Computed values

At the DFT-r2SCAN level, orthorhombic Hf₂Ni₂P [Cmcm] shows a heat of formation of -0.8 eV per atom. At the DFT-r2SCAN level, tetragonal RbSrBi [P4/nmm] shows a heat of formation of -0.9 eV per atom.